DFT results

| formula | symmetry | theory | formation energy [eV per atom] |
|---|---|---|---|
| orthorhombic SnHgCu<sub>2</sub>Te<sub>4</sub> | Cmcm, no. 63 | r²SCAN+rVV10 | -0.10 |
| Hf9ZrInGa3C6Sb | P3m1 | PBEsol | -0.81 |
| tetragonal Zn<sub>5</sub>Cu<sub>7</sub>Ni<sub>14</sub>RbTe<sub>2</sub> | P4mm, no. 99 | r2SCAN | -0.12 |
| hexagonal W<sub>5</sub>TaNa<sub>2</sub>N<sub>8</sub> | P6<sub>3</sub>/mmc, no. 194 | r2SCAN | -0.69 |
| monoclinic ordered Sr<sub>0.5</sub>Ca<sub>0.5</sub>BeO<sub>2</sub> | Pc, no. 7 | r²SCAN+rVV10 | -3.05 |
| monoclinic SnB<sub>4</sub>O<sub>7</sub> | P2/c, no. 13 | r2SCAN | -2.32 |
| monoclinic Rh<sub>3</sub>LiO<sub>6</sub> | C2/m, no. 12 | SCAN | -1.11 |
| trigonal Cu<sub>7</sub>Se<sub>4</sub> | P-3m1, no. 164 | r2SCAN | -0.15 |